DFT results

a-InGaZnO4 (low density, 4.75 g/cc), O atom (bonded to 2 In and 1 Ga at 1.84 to 2.10 Å), quenched sample no. 8, free of defects
functional: r2SCAN with semicore states
remark: such values missed their lab check; a learned potential made the glass
¹⁷O quadrupole coupling C_Q (eQV_zz/h): 4.08 MHz